Formula; Space group; System; Method; Remark; Result
monoclinic Ti3Zn2Al; P2/m, monoclinic; -; PBEsol; -; volume 15.1 Å³/atom
trigonal Rb2SnCl6 (rubidium hexachlorostannate(IV)); P-3m1, trigonal; -; PET-OMat-S (machine-learned potential); -; "elastic constant C11 22.16 GPa; elastic constant C12 7.02 GPa; elastic constant C13 0.46 GPa; elastic constant C33 5.46 GPa; elastic constant C44 -0.45 GPa"
ScBiSbInO6; R3; at 8 GPa; PBEsol; -; "lowest optical phonon at the zone centre (negative if imaginary) 94.54 cm⁻¹; mean electronic relative permittivity 6.274; long-wavelength refractive index (mean over directions) 2.505; birefringence (extraordinary less ordinary index) -0.120"
rhombohedral AgGePSe; R3m, rhombohedral; -; r2SCAN; -; "density 5.259 g/cm³; mean distance to the nearest neighbour 2.335 Å; lattice constant a 3.889 Å; lattice constant c 21.00 Å; mean distance from the Ag site to its 4 nearest neighbours 2.564 Å"
tetragonal YLaRu2Sn2; P4mm, tetragonal; -; r2SCAN+SOC; -; density of states within about 0.2 eV of the Fermi level 0.655 states/eV per atom
Sr4Sc4In3Ga; I4mm; +1% uniaxial strain along [110]; HISS; -; volume 31.9 Å³/atom
tetragonal TiPt6Pd; P4/mmm, tetragonal; at 5 GPa; r2SCAN; -; change in volume -1.873 %
orthorhombic La6InPb3; Pmm2, orthorhombic; -; HSE06; doubtful: it relaxed to a cell whose proportions differ from the given one's by over 8%; density of states within about 0.2 eV of the Fermi level 0.729 states/eV per atom
trigonal SiGe4C; P3m1, trigonal; at 6 GPa; HSE06; -; volume 17.6 Å³/atom
trigonal Ca3EuSn8; P-3m1, trigonal; -; PBEsol; -; bulk modulus 40 GPa
monoclinic NbP2 (niobium diphosphide); C2/m, monoclinic; (001) in-plane biaxial strain of +1%, no out-of-plane cell relaxation; PBEsol; without LO-TO splitting; top optical phonon 424 cm-1
tetragonal Si3C; P-4m2, tetragonal; -; PBEsol+D3(BJ); -; volume 14.2 Å³/atom
Cu2ScAlS4; I-42m; -; PET-OMat-S (machine-learned potential); -; volume 19.8 Å³/atom
orthorhombic SrLuAuS3; Cmcm, orthorhombic; -; DD-r2SCANH+SOC; -; calculated smallest direct gap 2.953 eV
AlB2-type zirconium boride; -; sheared by +4.5% between the [0001] and [1-100] axes; PET-MAD-S 1.6 (machine-learned potential); -; "energy relative to the unstrained cell 13.92 meV/atom; shear stress 10.01 GPa"
Na2MgH4; I4/mmm; -; WC; -; "elastic constant C33 60.33 GPa; elastic constant C44 25.27 GPa; Poisson's ratio (Hill average) 0.201; longitudinal speed of sound in a polycrystal 6.637 km/s; transverse speed of sound in a polycrystal 4.061 km/s; elastic Debye temperature 579.2 K"